DFT results

- amorphous InGaZnO4 of low density (5.24 g/cm³), Ga atom (bonded to 4 O at 1.82 to 1.90 Å), defect-free, quenched sample 6: LAK on r2SCAN geometries (remark: such values missed their lab check; a learned potential made the glass) gallium-71 quadrupolar coupling C_Q -18.8 MHz